Computed values

[r2SCAN] ScHfPd6 in P63/mmc, neutral Hf vacancy, 32-atom cell: average outward breathing displacement of the defect's nearest neighbours = -0.024 Å, maximum atomic displacement in the host lattice = 0.125 Å
[r2SCAN] NbWRuCo5 in Pmm2, no. 25, neutral vacant tungsten site, supercell size: 32 atoms: average outward breathing displacement of the defect's nearest neighbours = -0.045 Å, maximum atomic displacement in the host lattice = 0.149 Å